orthorhombic PdHfO4 in Pnc2 was studied in r²SCAN, where its net moment equals 0.0 μB per atom. tetragonal ZnBe3O4 in I-42m was studied in r²SCAN, where its net moment equals 0.0 μB per atom. Ba2BN2F in R-3m was studied in GGA-PBEsol, where its net moment equals 0.0 μB per atom. Within r²SCAN, L12 VCo3 is found to have a net moment of 0.5 μB per atom. Within r²SCAN, ThHf6ZrO16 in P-42m is found to have a net moment of 0.0 μB per atom. Within r²SCAN, hexagonal LaNi3In2 in P6/mmm is found to have a net moment of 0.0 μB per atom. Within r²SCAN, CrB-type ScSi is found to have a net moment of 0.0 μB per atom. hexagonal Zr2WRe3 in P63/mmc was studied in r²SCAN, where its net moment equals 0.0 μB per atom. orthorhombic Mn3Fe3Co2Ni4 in Pmm2 was studied in r²SCAN, where its net moment equals 2.3 μB per atom. Within GGA-PBEsol, orthorhombic VCr2C2 in Cmcm is found to have a net moment of 0.0 μB per atom. Within r²SCAN, Cd2SnGeN4 in I-4 is found to have a net moment of 0.0 μB per atom. tetragonal Bi2Re2O9 in I4/mmm was studied in r²SCAN, where its net moment equals 0.0 μB per atom. Within r²SCAN, tetragonal SrLa5Al5MoO18 in P4mm is found to have a net moment of 0.0 μB per atom. ErRuIr in Imma was studied in r²SCAN (remark: 4f moments left out), where its net moment equals 0.1 μB per atom. infinite-layer SrCuO2 was studied in r²SCAN, where its net moment equals 0.0 μB per atom. trigonal LiSi2N3 in P31 was studied in r²SCAN, where its net moment equals 0.0 μB per atom.